{"formula": "Pt6Cu5", "sg": "P1", "xc": "r²SCAN", "density [g cm⁻³]": 16.34, "formation energy ΔEcp relative to the most competing phases [meV per atom]": 45, "cohesive energy [eV per atom]": 4.98, "D(EF) [per eV per atom]": 0.64}